DFT results

Formula, Space group, System, lab value, Method, Result
Hf4Zr2FeAs2, Amm2, -3% uniaxial strain along [010], -, DFT-PBEsol, volume 18.2 Å3/atom
BeTiIrAl, F-43m, -, -, PET-OMat-S (machine-learned potential), "polycrystalline longitudinal elastic wave velocity vl 5.619 km/s; speed of sound (shear waves, polycrystal) 2.835 km/s; Debye temperature derived from elastic moduli 397.4 K"
CsCrS2, Immm, spins ferromagnetic, -, DFT-r2SCAN, volume 31.0 Å3/atom
CaPt2AlSn, P4/nmm, +1% uniaxial strain along [110], -, DFT-PBEsol, volume 20.0 Å3/atom
GeSc2Se2Te2, R-3m, -, -, PET-OMAD-S (machine-learned potential), volume 27.5 Å3/atom
Ga3B5N7P, P3m1, -, -, LAK, harmonic mean of the directional hole effective masses 0.345 m_e
L12 Ni3Fe, Pm-3m, -, "ordered moment 2.99 μB (Cu3Au type, for Fe, ordered state)", r²SCAN+rVV10, density of states N(E) averaged over approximately EF ± 0.2 eV 0.584 states/eV per atom; average Fermi velocity 3.921 10⁵ m/s; spin polarisation near the Fermi level -55.46 %; maximum atom-resolved spin moment 3.200 μ_B
Cu2Si3, P-3m1, -, -, AM05, density of states N(E) averaged over approximately EF ± 0.2 eV 0.369 states/eV per atom
Ge5S2Se4Te4, P3m1, -, -, r²SCAN+D3(BJ), mass density 5.735 g/cc; average nearest-neighbor distance ⟨dNN⟩ 2.612 angstrom; cell length a 3.632 angstrom; unit-cell edge length c 31.76 angstrom; average nearest-neighbor distance at the 6-coordinate Ge site 2.636 angstrom
SnCd3Se4, I4/mmm, -1% biaxial strain in the (001) plane, -, SOGGA11, density of states N(E) averaged over approximately EF ± 0.2 eV 0.154 states/eV per atom; strain-induced change in total energy 2.990 meV atom⁻¹; average in-plane stress (tensile positive) -1.651 GPa
RuCo2NiAl2, P3m1, at 7.5 GPa, -, CHGNet 0.3.0 (machine-learned potential), volume 11.7 Å3/atom
NbMn8Co3, P3m1, -, -, DFT-PBEsol, compression modulus 265 GPa